Calculated properties

compound & space group & system & method & remark & effective mass of electrons [m_e] & expt. \\
\hline
γ-Zn3P2O8 & #14 & uniaxial strain ∥ [010]: +2% & LDA & - & 0.42 & - \\
Ba2ZrTiO6 & #225 & under uniaxial strain of -1.5% in the [110] direction, other dimensions fixed & LDA & - & 0.55 & - \\
HgZn7Se4S4 & Pm & - & GGA-PBE & - & 0.11 & - \\
NaAsSeTe & #160 & - & GGA-PBEsol & - & 0.12 & - \\
Cu2Al2Se3Te & #5 & - & GGA-PBE & - & 0.11 & - \\
Ga2TeSe & - & two-dimensional crystal & r²SCAN & - & 0.17 & - \\
fluorite CdF2 & #225 & external pressure of 12 GPa & rSCAN & - & 0.40 & CdF2 (Fm-3m) at ambient pressure: electron mass = 0.4 m_e \\
RbGeBr2I & #123 & - & GGA-PBEsol & - & 0.08 & - \\
SrBiO2I & #63 & uniaxial strain ∥ [100]: -0.5% & GGA-PBEsol & - & 0.53 & - \\
Cd2SnSiO6 & R3 & on the lattice of Mg2SnSiO6 & r2SCAN+D3(BJ) & - & 0.31 & - \\
CdZn3Se2Te2 & #6 & external pressure of 1.5 GPa & LDA & - & 0.08 & - \\
KBiHf2O6 & #25 & - & GGA-PBE & - & 1.32 & - \\
Pb4SSeTe2 & #25 & -1.6% (010) biaxial strain & mBJ+SOC & doubtful: the gap is so narrow that the bands may be inverted & 0.07 & - \\
MgY2O4 & #139 & - & r²SCAN & - & 0.52 & - \\
ScTaO4 & Cmmm & - & GGA-PBEsol & doubtful & 0.83 & - \\
Cd2Sb2O7 & #12 & - & GGA-PBE & - & 0.25 & - \\
Mg2SnSiO6 & #146 & uniaxial strain ∥ [0001]: +3% & r²SCAN & - & 0.39 & - \\
MgZnO2 & P-4m2 & -2.4% biaxial strain in the (110) plane & WC & - & 0.26 & - \\
Cs2LiInCl6 & Fm-3m & - & GGA-PBEsol & - & 0.48 & - \\
4H-ZnS & P63mc & +3% biaxial strain in the (0001) plane & r²SCAN & - & 0.19 & unstrained ZnS (phase not stated): electron mass = 0.27 m_e \\
Y2HfSiO7 & #8 & uniaxial strain ∥ [001]: +1% & GGA-PBE & - & 0.49 & - \\
WSe3 & #130 & -3% (001) biaxial strain & PBE+D3(BJ) & doubtful: the gap is so narrow that the bands may be inverted & 0.26 & - \\
Ga2BP3 & Imm2 & +1.5% biaxial strain in the (001) plane & PBEsol+D3(BJ) & - & 0.33 & - \\
NbVS5 & Pmn21 & - & GGA-PBE & doubtful & 2.27 & - \\